DFT results

Calculations on rhombohedral ZnHfO₃ (R3̄, rhombohedral) with PBEsol yield an elastic constant C33 of 223.1 GPa, an elastic constant C44 of 26.83 GPa, a Poisson's ratio (Hill average) of 0.389, a longitudinal speed of sound in a polycrystal of 5.156 km/s, a transverse speed of sound in a polycrystal of 2.199 km/s and an elastic Debye temperature of 328.6 K.
With PET-MAD-S 1.6 (machine-learned potential), we obtain for WMo3SSe7 (Pm) (remark: doubtful: it includes the strain energy of another functional's geometry) an energy of formation of -0.74 eV/atom.
Calculations on trigonal ordered Mg₀.₂₅Cd₀.₇₅S₀.₆₂₅Se₀.₃₇₅ (P3m1, trigonal) with HSE06 yield a calculated band gap of 1.90 eV.
Calculations on monoclinic Hf₂CoNi₃Si₄ (Cm, monoclinic) ([001]–[010] shear strain: +1.5%) with LDA yield a calculated band gap of 0.00 eV.
With rVV10, we obtain for tetragonal C₅H₁₂Te₄ (I4̄, tetragonal) a volume of 14.3 Å³/atom.
With HSE06, we obtain for tetragonal KLaTi₂O₆ (P4/mmm, tetragonal) a calculated smallest direct gap of 3.542 eV.
Calculations on tetragonal CuSbAs₂ (I4̄2d, tetragonal) (+3% biaxial strain in (001), no Poisson relaxation) with PBEsol yield a calculated band gap of 0.00 eV.
Calculations on triclinic C₁₈H₁₂CuS₁₂ (P1̄, triclinic) with N12 (remark: doubtful: it includes the strain energy of another functional's geometry) yield an energy of formation of 0.08 eV/atom.
Calculations on Mg2SiGeO6 (P1) (+1.5% uniaxial strain along [001]) with rigid-ion Morse (force field) (remark: doubtful: it relaxed to a cell whose proportions differ from the given one's by over 8%) yield a volume of 10.5 Å³/atom.
With BEEF-vdW, we obtain for trigonal Zr₃Br₂Cl₄ (P3m1, trigonal) a volume of 24.6 Å³/atom.
With MS-PBEl, we obtain for trigonal ordered ZnSe₀.₃₇₅Te₀.₆₂₅ (P3m1, trigonal) a calculated band gap of 0.81 eV.
Calculations on B2 IrAl (under 12 GPa) with vdW-DF-cx yield a density of states within about 0.2 eV of the Fermi level of 0.273 states/eV per atom and a mean Fermi velocity of 4.485 10⁵ m/s.